Y2LuAlS6 [R3] by DFT-PBEsol (remark: without LO-TO splitting) => ω_max(Γ) 339 cm-1
hexagonal SrPtCu4 [#187] by DFT-HSE06 => calculated energy band gap 0.00 eV
monoclinic V4C3 [#12] by DFT-PBEsol (remark: without LO-TO splitting) => ω_max(Γ) 734 cm-1
triclinic In2IClBr4 [#1] by r2SCAN+D3(BJ) => formation enthalpy -1.20 eV atom⁻¹
Heusler MnCo2Ge, +1.6% strain along [111], no Poisson relaxation by DFT-PBEsol => frequency of the lowest Γ-point optical mode (negative values denote imaginary frequencies) 207.1 cm-1
orthorhombic HfMoB2 [#38] by DFT-r2SCAN => electron-phonon coupling constant λ 0.123, electron mean free path at 300 K 24.74 nm
In3Ga2AsSb4 [R3m] by DFT-PBEsol => frequency of the lowest Γ-point optical mode (negative values denote imaginary frequencies) 26.17 cm-1, mean κ_lat (T = 300 K) 8.376 W/mK, lattice thermal conductivity perpendicular to the c axis at 300 K 9.270 W/mK, mean κ_lat of the monoisotopic crystal at T = 300 K 8.429 W/mK
tetragonal Hf2Sn2SeS [#99] by N12 => bulk modulus B 113 GPa
CoNi3 [R-3m] by DFT-r2SCAN => calculated energy band gap 0.00 eV
triclinic CuNbVO6 [#1] by DFT-PBEsol => total magnetic moment per atom 0.11 μB/atom
tetragonal Sr2PtH4 [#139] by DFT-HSE06 => V/N 14.8 Å^3/atom
monoclinic Ca4H6BrCl [#12], biaxial ε∥ = -0.75%, (010) plane by r2SCAN+D3(BJ) => strain energy per atom 0.506 meV per atom, half-trace of the in-plane stress tensor (compression negative) -0.769 GPa
tetragonal RbNa2SbO4 [#121], biaxial ε∥ = +1%, (001) plane by DFT-HSE06 => calculated energy band gap 4.45 eV
tetragonal Ti2Mo2Cu [#139] by DFT-PBEsol => V/N 14.8 Å^3/atom
orthorhombic Sr2Au [#58] by r2SCAN+SOC => near-Fermi-level density of states (DOS, window half-width ≈ 0.2 eV) 0.599 states/eV per atom
rhombohedral BaLa2SnO6 [#146] by MACE-MPA-0 (machine-learned potential) => frequency of the lowest Γ-point optical mode (negative values denote imaginary frequencies) 75.09 cm-1
hexagonal ScAlCO [#186], uniaxial [1-100] strain of +1.6% by DFT-r2SCAN => ⟨ε⊥⟩ -0.309 %
β-HfMo2O8 [C2/c], -1% biaxial strain in the (001) plane by PET-MAD-S 1.6 (machine-learned potential) => frequency of the lowest Γ-point optical mode (negative values denote imaginary frequencies) 68.00 cm-1
trigonal Ti3WAl2 [#164] by RPA@r2SCAN => formation enthalpy -0.34 eV atom⁻¹
hexagonal Nb2CSb [#194], keeping the Hf2CSb lattice by DFT-r2SCAN => near-Fermi-level density of states (DOS, window half-width ≈ 0.2 eV) 0.701 states/eV per atom
orthorhombic Al4InP3Se3 [#25], keeping the Al4GaP3Se3 lattice by DFT-PBEsol (remark: doubtful) => average electronic part of the relative permittivity 7.756, static refractive index n(0) averaged over directions 2.785
YRhCuZn [F-43m] by DFT-HSE06 => near-Fermi-level density of states (DOS, window half-width ≈ 0.2 eV) 0.459 states/eV per atom, mean Fermi speed 6.587 10⁵ m/s, GH 4.21 GPa, E_VRH 12.46 GPa, C11 109.6 GPa, C12 101.3 GPa
Mg3Hg2ZnS6 [P3m1], on the lattice of Cd3Hg2ZnS6 by DFT-r2SCAN => frequency of the lowest Γ-point optical mode (negative values denote imaginary frequencies) 23.40 cm-1
tetragonal Ta2Te [#129] by r2SCAN+D3(BJ) => frequency of the lowest Γ-point optical mode (negative values denote imaginary frequencies) 25.26 cm-1